Formula, Space group, Theory, Remark, Mixing energy relative to Cs2NaInCl6 and Cs2NaInBr6 in the Fm-3m structure [meV atom⁻¹]
orthorhombic Cs2NaInBr3Cl3, Fmm2, DFT-r2SCAN, doubtful: the cell and its end members may not have kept one structure, 5.234
tetragonal Cs2NaInBr2Cl4, I4/mmm, DFT-r2SCAN, doubtful: the cell and its end members may not have kept one structure, 5.708